Computed values

compound; case; theory; B-N distance (bond to the leaving group) [Å]; B-O distance (new bond) [Å]; angle between the new bond and the bond to the leaving group [degrees]
first intermediate in the aqueous cleavage of the B-N bond of B(NH2)2-NHB(NH2)2 (a cluster model of boron nitride) by water (helped by H3PO4); "3 further explicit waters, etchant at 1 mol/L, associative path; at this point: adduct"; B3LYP-D4/C-PCM; 1.517; 1.475; 114